compound	system	method	remark	result
gas-phase reaction Ga(hfac) → Ga + hfac	hfac: hexafluoroacetylacetonato	a collision-limit estimate on r2SCAN-D4//PBE0-D3(BJ)	not checked against measurements	log10 of the upper limit to the high-pressure-limit rate constant (s⁻¹) at 200 °C -31.7; log10 of the upper limit to the high-pressure-limit rate constant (s⁻¹) at 300 °C -23.1; log10 of the upper limit to the high-pressure-limit rate constant (s⁻¹) at 400 °C -17.1
the gas-phase reaction Mg(SH)2 → Mg(SH) + SH	-	a collision-limit estimate on r2SCAN-D4//PBE0-D3(BJ)	not checked against measurements	log10 of the upper limit to the high-pressure-limit rate constant (s⁻¹) at 200 °C -20.1; log10 of the upper limit to the high-pressure-limit rate constant (s⁻¹) at 300 °C -13.6; log10 of the upper limit to the high-pressure-limit rate constant (s⁻¹) at 400 °C -9.1
gas-phase reaction AlF3(thf) → AlF3 + THF	thf: tetrahydrofuran	a collision-limit estimate on ωB97M(2)//PBE0-D3(BJ)	not checked against measurements	log10 of the upper limit to the high-pressure-limit rate constant (s⁻¹) at 200 °C 0.1; log10 of the upper limit to the high-pressure-limit rate constant (s⁻¹) at 300 °C 3.1; log10 of the upper limit to the high-pressure-limit rate constant (s⁻¹) at 400 °C 5.3
gas-phase reaction Zr(NMe2)2 → Zr(NMe2) + NMe2	-	a collision-limit estimate on PBE0-D3(BJ)	not checked against measurements; a ground state's spin is unsure	log10 of the upper limit to the high-pressure-limit rate constant (s⁻¹) at 200 °C -22.0; log10 of the upper limit to the high-pressure-limit rate constant (s⁻¹) at 300 °C -14.8; log10 of the upper limit to the high-pressure-limit rate constant (s⁻¹) at 400 °C -9.7
the gas-phase reaction [ZnCl(OiPr)]2 → 2 ZnCl(OiPr)	-	a collision-limit estimate on ωB97M(2)//PBE0-D3(BJ)	not checked against measurements	log10 of the upper limit to the high-pressure-limit rate constant (s⁻¹) at 200 °C -2.4; log10 of the upper limit to the high-pressure-limit rate constant (s⁻¹) at 300 °C 1.4; log10 of the upper limit to the high-pressure-limit rate constant (s⁻¹) at 400 °C 4.0
the gas-phase reaction [Sc(OtBu)3]2 → 2 Sc(OtBu)3	-	a collision-limit estimate on PBE0-D3(BJ)	not checked against measurements	log10 of the upper limit to the high-pressure-limit rate constant (s⁻¹) at 200 °C -8.5; log10 of the upper limit to the high-pressure-limit rate constant (s⁻¹) at 300 °C -2.8; log10 of the upper limit to the high-pressure-limit rate constant (s⁻¹) at 400 °C 1.2
gas-phase reaction Mn(CO)4 → Mn(CO)3 + CO	-	a collision-limit estimate on ωB97M-V//PBE0-D3(BJ)	not checked against measurements; the functionals disagree widely; a ground state's spin is unsure	log10 of the upper limit to the high-pressure-limit rate constant (s⁻¹) at 200 °C 7.9; log10 of the upper limit to the high-pressure-limit rate constant (s⁻¹) at 300 °C 9.9; log10 of the upper limit to the high-pressure-limit rate constant (s⁻¹) at 400 °C 11.3
gas-phase reaction Ge(MeCp)2 → Ge(MeCp) + MeCp	-	a collision-limit estimate on ωB97M(2)//PBE0-D3(BJ)	not checked against measurements	log10 of the upper limit to the high-pressure-limit rate constant (s⁻¹) at 200 °C -10.2; log10 of the upper limit to the high-pressure-limit rate constant (s⁻¹) at 300 °C -4.9; log10 of the upper limit to the high-pressure-limit rate constant (s⁻¹) at 400 °C -1.1
gas-phase reaction [Y(OtBu)3]2 → 2 Y(OtBu)3	-	a collision-limit estimate on ωB97M-V//PBE0-D3(BJ)	not checked against measurements	log10 of the upper limit to the high-pressure-limit rate constant (s⁻¹) at 200 °C -9.7; log10 of the upper limit to the high-pressure-limit rate constant (s⁻¹) at 300 °C -3.8; log10 of the upper limit to the high-pressure-limit rate constant (s⁻¹) at 400 °C 0.3
the gas-phase reaction BH2(NH2) → BH(NH2) + H	-	a collision-limit estimate on PBE0-D3(BJ)	not checked against measurements	log10 of the upper limit to the high-pressure-limit rate constant (s⁻¹) at 200 °C -30.0; log10 of the upper limit to the high-pressure-limit rate constant (s⁻¹) at 300 °C -21.7; log10 of the upper limit to the high-pressure-limit rate constant (s⁻¹) at 400 °C -15.9
gas-phase reaction MgCl(SMe) → MgCl + SMe	-	a collision-limit estimate on PBE0-D3(BJ)	not checked against measurements	log10 of the upper limit to the high-pressure-limit rate constant (s⁻¹) at 200 °C -15.3; log10 of the upper limit to the high-pressure-limit rate constant (s⁻¹) at 300 °C -9.6; log10 of the upper limit to the high-pressure-limit rate constant (s⁻¹) at 400 °C -5.6
gas-phase reaction SbCl2(OtBu) → SbCl2 + OtBu	-	a collision-limit estimate on ωB97M-V//PBE0-D3(BJ)	not checked against measurements	log10 of the upper limit to the high-pressure-limit rate constant (s⁻¹) at 200 °C -13.7; log10 of the upper limit to the high-pressure-limit rate constant (s⁻¹) at 300 °C -7.9; log10 of the upper limit to the high-pressure-limit rate constant (s⁻¹) at 400 °C -3.8
gas-phase reaction [Ag(OMe)]2 → 2 Ag(OMe)	-	a collision-limit estimate on r2SCAN-D4//PBE0-D3(BJ)	not checked against measurements	log10 of the upper limit to the high-pressure-limit rate constant (s⁻¹) at 200 °C -0.1; log10 of the upper limit to the high-pressure-limit rate constant (s⁻¹) at 300 °C 3.1; log10 of the upper limit to the high-pressure-limit rate constant (s⁻¹) at 400 °C 5.3
gas-phase reaction IrCl(CO)2 → IrCl(CO) + CO	-	a collision-limit estimate on ωB97M(2)//PBE0-D3(BJ)	not checked against measurements; spin-orbit coupling is treated only roughly	log10 of the upper limit to the high-pressure-limit rate constant (s⁻¹) at 200 °C -11.9; log10 of the upper limit to the high-pressure-limit rate constant (s⁻¹) at 300 °C -6.8; log10 of the upper limit to the high-pressure-limit rate constant (s⁻¹) at 400 °C -3.2
gas-phase reaction [Zn(CF3)2]2 → 2 Zn(CF3)2	-	a collision-limit estimate on CCSD(T)//PBE0-D3(BJ)	not checked against measurements; the dimer is a loose pair	log10 of the upper limit to the high-pressure-limit rate constant (s⁻¹) at 200 °C 11.6; log10 of the upper limit to the high-pressure-limit rate constant (s⁻¹) at 300 °C 12.8
gas-phase reaction AsMe2F → AsMe2 + F	-	a collision-limit estimate on PBE0-D3(BJ)	not checked against measurements	log10 of the upper limit to the high-pressure-limit rate constant (s⁻¹) at 200 °C -31.6; log10 of the upper limit to the high-pressure-limit rate constant (s⁻¹) at 300 °C -23.2; log10 of the upper limit to the high-pressure-limit rate constant (s⁻¹) at 400 °C -17.2
gas-phase reaction AlMe2(SiH3) → AlMe2 + SiH3	-	a collision-limit estimate on ωB97M-V//PBE0-D3(BJ)	not checked against measurements	log10 of the upper limit to the high-pressure-limit rate constant (s⁻¹) at 200 °C -16.3; log10 of the upper limit to the high-pressure-limit rate constant (s⁻¹) at 300 °C -10.5; log10 of the upper limit to the high-pressure-limit rate constant (s⁻¹) at 400 °C -6.5
gas-phase reaction Ge(nPr)Cl3 → GeCl3 + nPr	-	a collision-limit estimate on ωB97M-V//PBE0-D3(BJ)	not checked against measurements	log10 of the upper limit to the high-pressure-limit rate constant (s⁻¹) at 200 °C -15.1; log10 of the upper limit to the high-pressure-limit rate constant (s⁻¹) at 300 °C -8.9; log10 of the upper limit to the high-pressure-limit rate constant (s⁻¹) at 400 °C -4.6
gas-phase reaction Sr(dmamp)2 → Sr(dmamp) + dmamp	dmamp: 1-dimethylamino-2-methyl-2-propoxo	a collision-limit estimate on PBE0-D3(BJ)	not checked against measurements	log10 of the upper limit to the high-pressure-limit rate constant (s⁻¹) at 200 °C -23.0; log10 of the upper limit to the high-pressure-limit rate constant (s⁻¹) at 300 °C -15.3; log10 of the upper limit to the high-pressure-limit rate constant (s⁻¹) at 400 °C -9.8
gas-phase reaction AlMe2Cl(NHMe2) → AlMe2Cl + HNMe2	-	a collision-limit estimate on CCSD(T)//PBE0-D3(BJ)	not checked against measurements	log10 of the upper limit to the high-pressure-limit rate constant (s⁻¹) at 200 °C 3.7; log10 of the upper limit to the high-pressure-limit rate constant (s⁻¹) at 300 °C 6.3; log10 of the upper limit to the high-pressure-limit rate constant (s⁻¹) at 400 °C 8.1
gas-phase reaction BEt3 → BEt2 + Et	-	a collision-limit estimate on ωB97M-V//PBE0-D3(BJ)	not checked against measurements	log10 of the upper limit to the high-pressure-limit rate constant (s⁻¹) at 200 °C -25.8; log10 of the upper limit to the high-pressure-limit rate constant (s⁻¹) at 300 °C -17.7; log10 of the upper limit to the high-pressure-limit rate constant (s⁻¹) at 400 °C -11.9
the gas-phase reaction GeCl2 → GeCl + Cl	-	a collision-limit estimate on ωB97M-V//PBE0-D3(BJ)	not checked against measurements	log10 of the upper limit to the high-pressure-limit rate constant (s⁻¹) at 200 °C -27.7; log10 of the upper limit to the high-pressure-limit rate constant (s⁻¹) at 300 °C -20.1; log10 of the upper limit to the high-pressure-limit rate constant (s⁻¹) at 400 °C -14.8
gas-phase reaction SnH3(SMe) → SnH3 + SMe	-	a collision-limit estimate on ωB97M-V//PBE0-D3(BJ)	not checked against measurements	log10 of the upper limit to the high-pressure-limit rate constant (s⁻¹) at 200 °C -13.4; log10 of the upper limit to the high-pressure-limit rate constant (s⁻¹) at 300 °C -8.0; log10 of the upper limit to the high-pressure-limit rate constant (s⁻¹) at 400 °C -4.2
gas-phase reaction TaFCl4 → TaCl4 + F	-	a collision-limit estimate on CCSD(T)//PBE0-D3(BJ)	not checked against measurements	log10 of the upper limit to the high-pressure-limit rate constant (s⁻¹) at 200 °C -39.7; log10 of the upper limit to the high-pressure-limit rate constant (s⁻¹) at 300 °C -29.8; log10 of the upper limit to the high-pressure-limit rate constant (s⁻¹) at 400 °C -22.8